Computed values

At the r2SCAN+rVV10 level, BiIrO3 (space group No. 15) shows a formation energy of -1.01 eV per atom.